We ran a collision-limit estimate on ωB97M-V//PBE0-D3(BJ) on the gas-phase reaction WOCl4(NCMe) → WOCl4 + MeCN (NCMe: acetonitrile) (remark: not checked against measurements) and found that its log10 of an upper bound on the high-pressure rate constant in s⁻¹ (200 °C) is 9.8, its log10 of an upper bound on the high-pressure rate constant in s⁻¹ (300 °C) is 11.0 and its log10 of an upper bound on the high-pressure rate constant in s⁻¹ (400 °C) is 11.9.